altaite (PbTe) | GW (G₀W₀@PBE) | computed Eg^dir 1.063 eV [experiment: smallest direct gap = 0.32 eV (rocksalt, 300 K)]
MgCd4ZnS6 in P3m1, biaxial ε∥ = +2.4%, (10-10) plane | r²SCAN | computed Eg^dir 1.671 eV
Sb2SSeTe in R3m, -0.75% biaxial strain in the (0001) plane | PBE0 (remark: doubtful: the step to a band edge, which was taken from another method's bands, may not hold here) | computed Eg^dir 0.861 eV
ordered InGa0.5Al0.5O3 in P-6m2, biaxial ε∥ = -1.5%, (0001) plane | r²SCAN | computed Eg^dir 2.949 eV